First-principles data

According to PBE, rock-salt SiC [Fm-3m] has a N(E) within ~0.2 eV of E_F of 0.139 states/eV per atom.